Crystal  Space group  System  Method  Result
Ge₂SiN₄  Cc  -3% uniaxial strain along [010], other dimensions held  r²SCAN  average nearest-neighbour interatomic distance 1.763 Å; shortest N–neighbor distance in the first coordination shell 1.718 Å; longest N bond length in the first coordination shell 1.861 Å
ZnCdGa₄Se₈  C2  -  PBEsol  average volume per atom 24.4 Å3/atom
Ti₄WCN₄  P3m1  -  PBE  electronic DOS in a window of about ±0.2 eV centered on the Fermi energy 0.582 states/eV per atom; electron spin polarization in an energy window around E_F 24.10 %; maximum local spin moment 0.543 μB
LuOBiS₂  P4/nmm  on the lattice of LaOBiS2  r2SCAN+D3(BJ)  directional harmonic mean hole mass ⟨1/m_h*⟩⁻¹ 0.223 m0